First-principles data

With r2SCAN+D3(BJ), we obtain for GaOCl (P21/m) (remark: without LO-TO splitting) a highest-frequency Γ mode without LO–TO splitting of 708 cm⁻¹.
With WC, we obtain for platinum(II) sulfide (PtS) (P4_2/mmc, tetragonal) (-0.5% uniaxial strain along [100]) (remark: without LO-TO splitting) a highest-frequency Γ mode without LO–TO splitting of 473 cm⁻¹.
With HSE, we obtain for La2PtGe (Amm2, orthorhombic) (remark: without LO-TO splitting) a highest-frequency Γ mode without LO–TO splitting of 149 cm⁻¹.
With GGA-PBEsol, we obtain for TiTa2Sb (Ama2, orthorhombic) (remark: without LO-TO splitting) a highest-frequency Γ mode without LO–TO splitting of 276 cm⁻¹.
With GGA-PBEsol, we obtain for YCo2Si2 (I4/mmm, tetragonal) (remark: without LO-TO splitting) a highest-frequency Γ mode without LO–TO splitting of 416 cm⁻¹.
Calculations on Pd2CuAl3 (P4/mmm, tetragonal) with HSE (remark: without LO-TO splitting) yield a highest-frequency Γ mode without LO–TO splitting of 333 cm⁻¹.
With HSE, we obtain for diyttrium carbide electride (R-3m, rhombohedral) (+1.6% biaxial strain in the (0001) plane, other dimensions held) (remark: without LO-TO splitting) a highest-frequency Γ mode without LO–TO splitting of 381 cm⁻¹.
With HSE, we obtain for WRu2Ni (P4/mmm, tetragonal) (remark: without LO-TO splitting) a highest-frequency Γ mode without LO–TO splitting of 256 cm⁻¹.
With r2SCAN+D3(BJ), we obtain for Hf3S3Se2Te (P3m1, trigonal) (+2.25% biaxial strain in the (0001) plane, other dimensions held) (remark: without LO-TO splitting) a highest-frequency Γ mode without LO–TO splitting of 303 cm⁻¹.
Measurements on unstrained Nb2O5 (N, C2/m) find a highest zone-centre phonon of 995 cm⁻¹ (298 K). With HSE, we obtain for R-niobium(V) oxide (-3% uniaxial strain along [001]) (remark: without LO-TO splitting) a highest-frequency Γ mode without LO–TO splitting of 830 cm⁻¹.
With r²SCAN, we obtain for ZrTaFe2 (P4/mmm, tetragonal) (remark: without LO-TO splitting) a highest-frequency Γ mode without LO–TO splitting of 239 cm⁻¹.
Calculations on K4ZnSb2 (R-3m, rhombohedral) (+1% biaxial strain in the (10-10) plane) with PET-OMAD-S+D3(BJ) (machine-learned potential) (remark: without LO-TO splitting) yield a highest-frequency Γ mode without LO–TO splitting of 291 cm⁻¹.
With GGA-PBEsol, we obtain for Sr2Au (Pnnm, orthorhombic) (-1.2% biaxial strain in the (010) plane) (remark: without LO-TO splitting) a highest-frequency Γ mode without LO–TO splitting of 133 cm⁻¹.
With r²SCAN, we obtain for Hf2TiPt9 (P-3m1, trigonal) (remark: without LO-TO splitting) a highest-frequency Γ mode without LO–TO splitting of 201 cm⁻¹.
Calculations on ScZr3N (Pm-3m, cubic) with HSE (remark: without LO-TO splitting) yield a highest-frequency Γ mode without LO–TO splitting of 474 cm⁻¹.
Calculations on K3NaMoWO8 (P3m1, trigonal) (+1% uniaxial strain along [11-20]) with r²SCAN (remark: without LO-TO splitting) yield a highest-frequency Γ mode without LO–TO splitting of 958 cm⁻¹.